DFT results

The recoil ejection of Cl from the surface of hydroxylated monoclinic HfO2(001), with 7.6 bridging OH per nm², then modified (added HCl: 0.9 per nm²) (chlorine at the very top of the slab, attached through 1 Cl–Hf bond, recoiling perpendicularly outward, 0 K, 1.06 nm² cell) was studied in r²SCAN molecular dynamics (remark: not checked against measurements), where its estimated outward translational energy of the desorbed Cl atom after a recoil of 6.72 eV equals 0.50 eV and its estimated outward translational energy of the desorbed Cl atom after a recoil of 8.223 eV equals 1.96 eV.